{"formula": "ordered SnZr₀.₅Ti₀.₅O₃", "sg": "No. 25", "xc": "LDA", "remark": "doubtful: it includes the strain energy of another functional's geometry", "formation enthalpy [eV/atom]": -2.76}